Calculated properties

Compound & Case & Theory & Remark & Zero-point correction to the activation barrier, from the start of the path [eV] \\
\hline
amorphous SiO2 with 4.1 OH/nm² & reaction O-H* + O-Mn(EtCp)* → (O)2Mn* + EtCpH (later ligand exchange; following O-H* + Mn(EtCp)2 → O-Mn(EtCp)* + EtCpH; the grafted Mn is bonded to one O and one OH of the surface), 1.45 nm² surface cell & r2SCAN+rVV10 & one patch of a glass that a learned potential made; the reference surface isn't in its lowest form & -0.12 \\